{"compound": "monoclinic hafnium oxide", "system": "P substituting for O, substitutional on Wyckoff letter e (multiplicity 4), CN(Hf) = 3, CN(O) = 1, overall mean neighbour distance 2.19 Å", "method": "r²SCAN with HSE06 band edges", "remark": "an unsure finite-size correction; the host's gap may be too narrow; this method missed its lab check", "(+5/+3) transition level above the valence band [eV]": 2.37, "(+5/+3) transition level below the conduction band [eV]": 3.32}
{"compound": "gallium nitride (GaN)", "system": "Ge substituting for N, net spin moment: 0 μB for charge +5, 1 μB for charge +4, metastable defect configuration for charge +4", "method": "HISS", "remark": "it has rearranged away from the named sites; the same atoms are lower as another defect; one charge is never the lowest (negative U); an unsure charge correction; this method missed its lab check", "(+5/+4) transition level above the valence band [eV]": 1.33, "(+5/+4) transition level below the conduction band [eV]": 2.73}
{"compound": "α-Si3N4", "space_group": "P31c", "system": "interstitial Fe", "method": "r²SCAN with HSE06 band edges", "remark": "a lower state may be missing; less sure for a partly filled d or f shell; the host's gap may be too narrow", "(+2/+1) double donor level above the valence band [eV]": 1.80, "(+2/+1) double donor level below the conduction band [eV]": 4.33, "(+1/0) donor level above the valence band [eV]": 4.71, "(+1/0) donor level below the conduction band [eV]": 1.42, "(0/-2) transition level above the valence band [eV]": 4.81, "(0/-2) transition level below the conduction band [eV]": 1.32}
{"compound": "monoclinic zirconia", "space_group": "P2_1/c, #14", "system": "vacancy–vacancy defect pair (V_O–V_O), minimum-energy configuration at every charge state", "method": "DD-r²SCAN", "remark": "its two charges lie on unlike sites or axes; not checked against measurements", "(0/-1) acceptor level above the valence band [eV]": 5.14, "pressure coefficient of ε(0/-1) − E_V [meV/GPa]": 8, "pressure coefficient of the depth of the (0/-1) charge transition level below the conduction band edge [meV/GPa]": -6}
{"compound": "zinc oxide (ZnO)", "system": "O-site vacancy, μ_tot(q = +2) = 0 μB, μ_tot(q = +1) = 1 μB", "method": "r2SCAN meta-GGA", "remark": "one charge is never the lowest (negative U); this method missed its lab check", "(+2/+1) double donor level above the valence band [eV]": 0.97, "(+2/+1) double donor level below the conduction band [eV]": 0.29}
{"compound": "Cr on Se's site in free-standing monolayer 2H-WSe2", "method": "r²SCAN+rVV10 + spin-orbit coupling", "remark": "such values missed their lab check", "(+1/0) donor level above the valence band [eV]": -0.04, "(+1/0) donor level below the conduction band [eV]": 1.45, "charge-state transition energy E(+1/0) on the absolute vacuum scale [eV]": -5.13, "(0/-1) acceptor level above the valence band [eV]": 0.93, "(0/-1) acceptor level below the conduction band [eV]": 0.48, "charge-state transition energy E(0/-1) on the absolute vacuum scale [eV]": -4.16}
{"compound": "In adatom on a freestanding 1T-phase SnS2 monolayer", "method": "HSE06 hybrid DFT", "remark": "a shallow level, mostly set by the cell's size; depends on the cell's size; such values missed their lab check", "(+1/0) donor level above the valence band [eV]": 2.05, "(+1/0) donor level below the conduction band [eV]": 0.47, "charge-state transition energy E(+1/0) on the absolute vacuum scale [eV]": -5.39}
{"compound": "monoclinic gallium oxide", "system": "N in an interstitial position, net spin moment: 2 μB for charge +1, 1 μB for charge 0, metastable defect configuration for charge +1", "method": "HSE06 hybrid DFT", "(+1/0) donor level above the valence band [eV]": 2.13, "(+1/0) donor level below the conduction band [eV]": 2.08}
{"compound": "Co on W's site beside a vacancy of S in free-standing monolayer 2H-WS2", "method": "dielectric-dependent range-separated hybrid r²SCAN", "remark": "such values missed their lab check", "(+1/0) donor level above the valence band [eV]": 0.71, "(+1/0) donor level below the conduction band [eV]": 2.22, "charge-state transition energy E(+1/0) on the absolute vacuum scale [eV]": -5.73, "(0/-1) acceptor level above the valence band [eV]": 1.79, "(0/-1) acceptor level below the conduction band [eV]": 1.14, "charge-state transition energy E(0/-1) on the absolute vacuum scale [eV]": -4.64}
{"compound": "3C-silicon carbide", "system": "Cu substituting for Si, minimum-energy configuration at every charge state", "method": "HSE06 hybrid DFT", "remark": "the spin is unsure; not checked against measurements", "(+1/0) donor level above the valence band [eV]": 0.18, "pressure coefficient of ε(+1/0) − E_V [meV/GPa]": 3, "pressure coefficient of the depth of the (+1/0) charge transition level below the conduction band edge [meV/GPa]": -5}
{"compound": "2H-molybdenum disulfide", "space_group": "P6_3/mmc, #194", "system": "Bi substituting for Mo", "method": "G₀W₀@r²SCAN + r²SCAN+rVV10 relaxation energies", "remark": "spin-orbit coupling matters here, and is left out; a charge may not be stable; not converged with the cell's size; not checked against measurements", "(-1/-2) double acceptor level above the valence band [eV]": 1.15}
{"compound": "alpha-arsenic triselenide", "system": "Sn substituting for As, 4e Wyckoff site, 3 Se neighbours, mean distance 2.42 Å", "method": "G₀W₀@r²SCAN + r²SCAN+rVV10 relaxation energies", "remark": "a charge may not be stable; not converged with the cell's size; not checked against measurements", "(+1/0) donor level above the valence band [eV]": 0.68, "(0/-1) acceptor level above the valence band [eV]": 0.82}